r2SCAN+U gives Sr₁₆Co₇PtMo₈O₄₈ (No. 2) a bulk modulus B of 142 GPa.

DFT-r2SCAN predicts that HfGe2O6 (P-31m) has an E_f of -2.5 eV per atom.

DFT-r2SCAN predicts that NaSr2AsF10 (Cmcm) has a calculated density of 4.33 g/cm^3 and an E_coh per atom of 4.21 eV per atom.

DFT-r2SCAN predicts that NaCl-type BaO has a calculated density of 5.98 g/cm^3 and an E_coh per atom of 5.20 eV per atom. In the lab, it shows a density of 6.02 g/cm³ (halite type) and a cohesive energy of 983 kJ/mol (298 K, standard enthalpy of atomisation).

DFT-r2SCAN gives Pd₄SiSb₇ (No. 146) a magnetization M of 0.0 Bohr magnetons per atom.

DFT-r2SCAN predicts that the CaNiSb₂ (2 1 1) surface (No. 122) has a non-dissociative H₂ adsorption energy with the r2SCAN functional of -0.09 eV.

r2SCAN+rVV10 gives CsK₂In₂AlSe₆ (No. 5) a cell volume per atom of 31 Å³/atom.

r2SCAN+rVV10 predicts that PdAuTl₃ (No. 156) has a cell volume per atom of 23 Å³/atom.

DFT-r2SCAN gives the (110) surface of Mg2ZrO4 (P4122) (remark: may be polar) a specific surface energy of 1.9 J m-2.

DFT-r2SCAN gives BaLa₄₇Ni₁₅C (No. 8) (remark: the magnetic order is undecided) a magnetization M of 0.0 Bohr magnetons per atom.

DFT-HSE06 gives Ag₆Re₂O₈TeSe (No. 4) a calculated minimum direct band gap of 1.94 eV and a calculated E_gap with SO coupling of 1.93 eV.

DFT-r2SCAN predicts that Na₂Li₂Sr₂CaSi₂N₆ (No. 1) has a bulk modulus B of 75 GPa.